{"compound": "reaction HfH(cyclo[CCHCHCHCH])* → Hf(cyclo[CCHCHCHCH])* + H* on Hf/N-terminated HfN(100)", "method": "rev-vdW-DF2", "d_TS(Hf-H), breaking bond [Å]": 3.95, "ν‡ (magnitude of the imaginary frequency, fixed slab) [1/cm]": 204, "net Bader charge on the adsorbate in the activated complex [e]": -0.72, "ΔZPE‡ (forward) [eV]": -0.06}
{"compound": "a-In–Ga–Zn–O with cation ratio In:Ga:Zn = 3:1:1", "system": "Zn atom (bonded to 4 O; 3.11 Å from the defect) at an O vacancy holding one H (charge +1; as H on metal; the missing O was bonded to 4 In; nearest metals In at 2.1 Å, In at 2.3 Å, In at 2.3 Å, In at 2.5 Å and In at 3.1 Å)", "method": "r2SCAN", "remark": "such values missed their lab check; a learned potential made the glass", "⁶⁷Zn quadrupolar coupling constant C_Q [MHz]": 14.7, "electric-field-gradient (EFG) asymmetry η": 0.66}
{"compound": "polar Pca2₁ phase of HfO2 with 6.25 cat.% Nd and compensating vacancies on 1.56% of O sites", "system": "film orientation (111), biaxial strain 0%, one Hf30Nd2O63 SQS, switching path: uniform, polar ↔ spacer layer swap", "method": "HSE06 on r²SCAN+rVV10 geometries", "remark": "4f levels left out", "calculated VBM–CBM gap (at the transition state) [eV]": 5.30}
{"compound": "cubic diamond (carbon)", "system": "substitutional Ge impurity paired with a substitutional N impurity, charge +1, atom: N with 3 C at 1.52 Å and 1 Ge at 1.79 Å, part of the defect", "method": "r²SCAN ΔSCF", "remark": "such values missed their lab check; one k-point can split like atoms by about 0.3 eV", "N 1s core-level shift with respect to N_C in the +1 charge state [eV]": -0.91, "initial-state term of ΔE_B(N 1s) (reference: N on the C site, defect charge +1) [eV]": -1.11, "final-state contribution to the N 1s core-level shift relative to N on the C site in charge state +1 [eV]": 0.20}
{"compound": "non-crystalline HfO2 carrying 6.7 OH per nm² of surface", "system": "Cl atom (bonded to Hf of the surface) of reacted SiH3Cl (split into SiH3 (on O) and Cl (on Hf)), θ = 0.84 nm⁻²", "method": "r²SCAN ΔSCF on r²SCAN+rVV10 geometries", "remark": "its lab check passed, but had no case like this; one small patch, and a learned potential made the glass; other products may be lower", "Cl 2p3/2 core-level binding energy (CLBE, from the surface's pre-adsorption vacuum level, aligned to one measured peak) [eV]": 202.79}
{"compound": "As dangling bond (back-bonded to two Ga and one Al) near the Al2O3/As-terminated GaAs(001) interface", "system": "1.0 Å into the GaAs from interface 2, the lower As-terminated (001) face of GaAs against Al2O3, total charge -1, reaction: As-H + H in a bond of the channel → bare As + H2", "method": "r²SCAN + transition-state theory with a kT/h prefactor", "remark": "one path at one site in one model; a route with other bond changes is lower; the bonds that change differ from those named; not checked against measurements", "base-10 logarithm of the zero-point-corrected forward rate in s⁻¹ at 125 °C": 1.4, "base-10 logarithm of the zero-point-corrected forward rate in s⁻¹ at 400 °C": 6.3, "log10 k_r (s⁻¹, ZPE-corrected, T = 125 °C)": 0.2, "log10 k_r (s⁻¹, ZPE-corrected, T = 400 °C)": 5.6}
{"compound": "Al,Cl-codoped polar orthorhombic ZrO2 (Pca2₁) with Al on 3.12% of cation sites and Cl on 1.56% of anion sites", "system": "σ = 0, Zr31AlO63Cl SQS (one configuration), homogeneous P reversal through P4_2/nmc", "method": "LDA", "remark": "not checked against measurements", "ferroelectric switching barrier [meV per formula unit]": 33.2, "energy of the switched state relative to the initial state, with the dopant sites unchanged [meV per formula unit]": 26.5, "½ΔP on switching, c-axis component [μC cm⁻²]": 48.4}
{"compound": "amorphous gallium-zinc oxide (1:5 Ga:Zn)", "system": "O atom (neighbours Ga at 1.84 Å (which has 3 O), Ga at 1.88 Å (4 O), Zn at 2.05 Å (4 O); 2.51 Å from the defect) at an O vacancy (charge +1; the missing O was bonded to 1 Ga and 3 Zn; nearest metals Ga at 1.7 Å, Zn at 2.0 Å, Zn at 2.6 Å, Zn at 2.8 Å and Ga at 3.2 Å)", "method": "LAK on r²SCAN geometries", "remark": "a learned potential made the glass; this form is never the stable one in HSE06", "s-projected atomic spin population (PAW sphere) [electrons]": 0.005, "p-projected spin density integrated over the atomic PAW sphere [electrons]": 0.087}
{"compound": "gas-phase ligand exchange In(CH3)3 + Si(CH3)3(N(CH3)2) → In(N(CH3)2)(CH3)2 + Si(CH3)4", "method": "transition-state theory with Eckart tunneling on PW6B95-D3(BJ)//ωB97X-D3(BJ)", "remark": "not checked against measurements", "common logarithm of the high-pressure limiting rate coefficient in cm³ molecule⁻¹ s⁻¹ at 100 °C": -35.1, "common logarithm of the high-pressure limiting rate coefficient in cm³ molecule⁻¹ s⁻¹ at 200 °C": -31.4, "common logarithm of the high-pressure limiting rate coefficient in cm³ molecule⁻¹ s⁻¹ at 300 °C": -29.0, "common logarithm of the high-pressure limiting rate coefficient in cm³ molecule⁻¹ s⁻¹ at 400 °C": -27.3}
{"compound": "4H-silicon carbide", "space_group": "P63mc, hexagonal", "system": "vanadium replacing Si paired with a C monovacancy, 4H polytype, charge -2, spin 1/2, on the hexagonal site of C and the quasi-cubic site of Si, about Cs symmetry, nucleus: Si with 3 C at 1.91 to 1.92 Å and 1 V at 2.49 Å, 2.49 Å from the atom with the most spin", "method": "r²SCAN on HSE06 geometries", "remark": "the isotropic part lacks core polarization", "²⁹Si isotropic hyperfine coupling constant [MHz]": 119, "anisotropic part b of the silicon-29 hyperfine interaction (where A∥ = a + 2b) [MHz]": 8.56}
{"compound": "bixbyite indium sesquioxide", "space_group": "Ia-3, cubic", "system": "Ga replacing In paired with an In monovacancy, 6-fold O-coordinated In site (mean distance 2.19 Å) and 6-fold O-coordinated In site (mean distance 2.19 Å), total magnetic moment 1 μB for q = -2 and 0 μB for q = -3, metastable configuration for q = -3", "method": "HISS", "remark": "one charge is never the lowest (negative U); such barriers missed their lab check, and real ones can be far lower", "classical activation energy for electron capture at charge -2, from the CC diagram [eV]": 0.07, "electron capture barrier from Marcus theory (initial charge state -2) [eV]": 0.06}
{"compound": "AlN (aluminum nitride)", "system": "Li replacing Al paired with Mg replacing Al, charge -1, spin 1, about Cs symmetry, nucleus: Al with 4 N at 1.87 to 1.91 Å, 5.0 Å from the atom with the most spin", "method": "HSE06", "quadrupole coupling constant C_Q(²⁷Al) [MHz]": 5.62, "EFG asymmetry (V_xx − V_yy)/V_zz": 0.39, "atomic spin population (Voronoi partitioning) [electrons]": 0.000, "s-projected spin magnetization within the atom's PAW sphere [electrons]": -0.003, "p-projected spin magnetization within the atom's PAW sphere [electrons]": -0.005, "d-projected spin magnetization within the atom's PAW sphere [electrons]": 0.004}
{"compound": "the aqueous cleavage of the Si-Si bond of SiF3-SiH2PH2 (a cluster model of phosphorus-doped silicon) by HF2⁻", "system": "3 further explicit waters, etchant at 1 mol/L, associative path", "method": "PBE0-D3(BJ)/SMD//B3LYP-D4", "remark": "this method missed its lab check", "Gibbs free energy at 25 °C of adduct intermediate Int1 referenced to the infinitely separated reactants [kJ mol⁻¹]": -13.2, "Gibbs free energy of TS2 (Si–F bond formation with H transfer) relative to the separated reactants at 25 °C [kJ mol⁻¹]": 12.1, "second-intermediate free energy referenced to the free reactants (adduct, 25 °C) [kJ mol⁻¹]": 0.9, "ΔG(TS3) vs. separated reactants, Si–Si bond breaking, T = 25 °C [kJ mol⁻¹]": 45.2, "G(Int3) − G(separated reactants) at 25 °C (Int3: bond cleaved, new group on the centre) [kJ mol⁻¹]": 25.9, "Gibbs free energy of the product complex relative to the separated reactants at 25 °C [kJ mol⁻¹]": -121.9}
{"compound": "Co (cobalt)", "space_group": "P63/mmc, hexagonal", "system": "P at an Co lattice site, (0001)⟨11-20⟩ edge dislocation,, b = 1/3⟨11-20⟩, ξ ∥ ⟨1-100⟩, gliding on (0001), periodic images of the defect 8.7 Å apart along the line", "method": "RPBE", "remark": "the same calculation in r2SCAN missed its lab check in other metals", "defect–dislocation binding energy, positive for attraction [eV]": 0.44}
{"compound": "SiO2(101) (α-cristobalite, 4.9 single silanols/nm²)", "system": "reaction O-Zr(C5H5)(NMe2)2* + O → O-Zr(C5H5)(NMe2)(NMeCH2)* + OH (hydrogen abstraction by a radical; following O-H* + ZrCp(NMe2)3 → O-Zr(C5H5)(NMe2)2* + HNMe2; the grafted Zr is bonded to one O of the surface), calculated in a cell of 1.63 square nanometers", "method": "r²SCAN+rVV10", "remark": "not checked against measurements", "overall reaction energy ΔE (isolated reactants → isolated products) [eV]": -0.72}
{"compound": "unpassivated (10-10) face of wurtzite ZnO", "system": "ordered monolayer of the carboxylic acid C11H5F17O2 (R-COOH → RCOO* + H*, R = 1H,1H,2H,2H-perfluorodecyl, H* on a surface anion), molecules packed at 1.99 per nm², 1 to a cell", "method": "r²SCAN+rVV10 on rev-vdW-DF2 geometries", "remark": "this kind of calculation missed its lab check; such changes were mostly too negative", "ΔΦ (vacuum level shift, no band bending) [eV]": -0.31}
{"compound": "amorphous indium-zinc oxide (1:3 In:Zn)", "system": "Zn atom (bonded to 4 O; 3.62 Å from the defect) at an O vacancy (charge +2; the missing O was bonded to 4 Zn; nearest metals Zn at 1.5 Å, Zn at 1.9 Å, Zn at 2.8 Å, Zn at 2.9 Å and Zn at 3.0 Å)", "method": "LAK on r²SCAN geometries", "remark": "such values missed their lab check; a learned potential made the glass; includes a lasting rearrangement of the glass", "⁶⁷Zn quadrupolar coupling constant C_Q [MHz]": -8.1}
{"compound": "V_Si near the SiO2/Si0.75Ge0.25(110) interface (Si0.75Ge0.25 pseudomorphic to Si)", "system": "z = 0.8 Å into Si0.75Ge0.25, with z = 0 at interface 2, site surrounded by 1 O and 3 Si nearest neighbours", "method": "HISS", "remark": "one site in one model; one charge is only metastable; includes a wider rearrangement of the stack; not converged with the cell's size; the same calculation in HSE06 missed its lab check", "trap energy E_T − E_V for the -1/-2 transition, with respect to the Si0.75Ge0.25 valence band [eV]": 1.87}
{"compound": "an extra Ca atom in amorphous SiOCN with 11% H", "system": "charge 0, mean over cells", "method": "r2SCAN", "remark": "the glass is a bond-switching model", "Bader charge of Ca at the start of migration [e]": 1.63, "total spin moment at the initial state (IS) of the hop [μB]": 0.0, "nearest-neighbour distance of Ca in the initial state of migration [Å]": 2.26, "elastic strain energy of the glass network at the start of migration [eV]": 5.75}
{"compound": "single N atom adsorbed on clean orthorhombic NiSi(010) (Pnma axes, b shortest)", "method": "r²SCAN+rVV10", "remark": "the thin slab distorts; the surface is metastable, as it has a lower form", "minimum adatom–Si distance in the ground-state adsorption geometry [Å]": 1.73, "elevation above the unadsorbed surface's outermost atom at the energetically lowest site [Å]": 0.51, "net atomic charge from Bader analysis at the most stable site [e]": -2.01, "magnitude of the Hirshfeld atomic spin population N↑ − N↓ of the adatom at the minimum-energy site [μB]": 0.00}
{"compound": "rutile SnO2", "space_group": "P42/mnm", "system": "Ga on Sn's site next to Nb on Sn's site, charge +1, spin 1/2, about Cs symmetry, nucleus: O with 1 Ga at 1.96 Å and 2 Sn at 2.09 to 2.10 Å, 2.78 Å from the atom with the most spin, mean of 2 alike", "method": "HSE06", "p-projected spin magnetization within the atom's PAW sphere [electrons]": 0.023}
{"compound": "As-vacancy defect close to the HfO2-on-InAs(001) interface (InAs termination: In)", "system": "InAs side of interface 1 (upper cation-terminated (001) face, against HfO2), 8.1 Å deep, coordinated by 4 In", "method": "HSE06", "remark": "one site in one model; one charge is only metastable; includes a wider rearrangement of the stack; not converged with the cell's size; this method missed its lab check; includes rebonding", "ΔQ (-1/-3) [amu^½ Å]": 21.0}
{"compound": "ZrN", "space_group": "Fm-3m", "system": "free-standing 2.98 nm thick (100) film, 13 atomic layers, 300 K, current along [001]", "method": "RPBE on rescaled r²SCAN geometries", "remark": "not checked against measurements", "ballistic conductance per unit width G/W [G₀/nm]": 36.6, "ballistic electrical conductance divided by cross-section area [×10¹⁵ S/m²]": 0.945, "(G_bal/A)/(G_bal/A)_bulk": 0.917, "conductivity normalised by its bulk value at the same constant τ": 0.838}
{"compound": "monolayer GaSe-type AlS on a polar α-In2Se3-type Ga2S3 monolayer", "system": "GaSe-type AlS on the polar layer's sixfold side, polar-layer dipole pointing away from it, 1×1 on 1×1, polar layer strained to fit", "method": "optB86b-vdW", "remark": "not checked against measurements", "calculated VBM–CBM gap [eV]": 1.27}
{"compound": "gas-phase addition of SiH2Cl2 onto Ta((CH3)3CN)(N(CH3)2)3, yielding the adduct Ta(SiH2ClNC(CH3)3)(N(CH3)2)3Cl", "method": "PBE0-D3(BJ)//ωB97X-D3(BJ)", "remark": "not checked against measurements", "heat of reaction ΔH at 298 K [kJ mol⁻¹]": -106.6}
{"compound": "hydroxylated α-Al2O3(1-102), with 4.1 terminal OH and 4.1 bridging OH per nm²", "system": "etch step *Al + *OH + HF(g) + NH3(g) → *Al-F + H2O(g) + NH3(g) (HF turning OH into H2O, with NH3 as the proton's relay), 1.22 nm² cell", "method": "RPBE//r²SCAN+rVV10", "remark": "not checked against measurements; a barrierless path may exist; a better way to the gas may need less; a higher saddle may lie on the way; the saddle covers only a later part of the step", "overall activation energy (maximum energy rise from any state to any later state, desorption included) [eV]": 1.60}
{"compound": "amorphous gallium-zinc oxide (1:1 Ga:Zn)", "system": "O atom (neighbours Zn at 1.89 Å (which has 4 O), Zn at 1.90 Å (4 O), Zn at 1.91 Å (4 O)), defect-free, melt-quenched sample 3, broadened by 1 eV, energy scale aligned to the experimental peak of ZnO", "method": "LAK with a full core hole on r²SCAN geometries", "remark": "not checked against measurements; a learned potential made the glass", "maximum cross-section σ_max of the 1st of 4 O K-edge absorption peaks [Mb]": 1.08, "O K-edge XAS peak cross-section (peak 2 of 4) [Mb]": 0.91, "σ_peak (O K-edge XAS, peak 3 of 4) [Mb]": 0.50, "O K-edge absorption cross section at the 4th of 4 peaks [Mb]": 0.46}
{"compound": "hexagonal lanthanum(III) oxide", "system": "F replacing O paired with an O monovacancy, charge -3, spin 1, on the O site with 6 La at a mean 2.73 Å and the O site with 4 La at a mean 2.39 Å, about C1 symmetry, nucleus: O with 4 La at 2.36 to 2.45 Å, 5.97 Å from the atom with the most spin", "method": "HSE06", "remark": "the ground state is unsure; the sign means little, as η is near 1", "C_Q(¹⁷O) [MHz]": 0.38, "EFG asymmetry (V_xx − V_yy)/V_zz": 0.99}
{"compound": "MoSe2, 5 layers, AbA CaC AbA BcB CaC stacking", "system": "stacking sequence read from the bottom up, capital letters denote anions", "method": "r²SCAN+rVV10", "remark": "not checked against measurements", "mean electrostatic potential at the atomic positions in layer 2 referenced to that in layer 1 (bottom layer counted first) [mV]": 54.2, "net electron transfer from layer 1 to the overlying layer 2 [×10¹² cm⁻²]": -1.59, "mean electrostatic potential at the atomic positions in layer 3 referenced to that in layer 2 (bottom layer counted first) [mV]": -48.0, "net electron transfer from layer 2 to the overlying layer 3 [×10¹² cm⁻²]": 1.54, "mean electrostatic potential at the atomic positions in layer 4 referenced to that in layer 3 (bottom layer counted first) [mV]": -50.0, "net electron transfer from layer 3 to the overlying layer 4 [×10¹² cm⁻²]": 1.52}
{"compound": "amorphous indium-zinc oxide (2:1 In:Zn)", "system": "In atom (neighbours O at 2.10, 2.13, 2.14, 2.14 and 2.15 Å; nearest metal Zn at 3.07 Å; 4.04 Å from the defect) at an O vacancy with one H 2.6 Å away (charge 0; as H on metal; the missing O was bonded to 3 In and 1 Zn; the metals nearest to the vacant site are In at 1.8 Å, Zn at 1.9 Å, In at 2.2 Å, In at 2.7 Å and In at 3.4 Å)", "method": "LAK on r²SCAN geometries", "remark": "a learned potential made the glass; the structure isn't a minimum in HSE06; it may ionize in a larger cell; this form is never the stable one in HSE06", "s-projected atomic spin population (PAW sphere) [electrons]": 0.002, "p-projected spin density integrated over the atomic PAW sphere [electrons]": -0.001, "local d spin magnetization in the PAW sphere [electrons]": 0.000}
{"compound": "non-crystalline InGaZnO4 carrying 6.9 OH per nm² of surface", "system": "surface O atom (bonded to H and Ga, and to Zr of the adsorbate; donating an H bond to O; 1.4 Å below the adsorbate-free surface's top heavy atom) beside the adsorbed product of the step O-Zr(NMe2)3* + H2O → O-Zr(NMe2)2(OH)* + HNMe2 (earlier: Zr(NMe2)4 binds at O-H and loses NMe2 as HNMe2), θ = 0.86 nm⁻²", "method": "HSE06 ΔSCF on r²SCAN+rVV10 geometries", "remark": "its lab check passed, but had no case like this; one small patch, and a learned potential made the glass; the surface is metastable, as it has a lower form; the product may have lower forms", "O 1s core-level binding energy (CLBE, from the surface's pre-adsorption vacuum level, aligned to one measured peak) [eV]": 535.97, "binding energy offset of the oxygen 1s photoemission peak from the substrate's own peak [eV]": 1.43}
{"compound": "NbAl3 (niobium trialuminide)", "space_group": "I4/mmm, tetragonal", "system": "Sn replacing Nb, Δμ_i ≤ 0 and vacancy E_f ≥ 0 as the only bounds on the rich limits, no limits from other compounds", "method": "RPBE on r²SCAN geometries", "remark": "not checked against measurements", "solution energy of Sn under Nb-rich conditions, relative to bulk Sn [eV]": 4.40, "solution energy of Sn under Al-rich conditions, relative to bulk Sn [eV]": 2.73}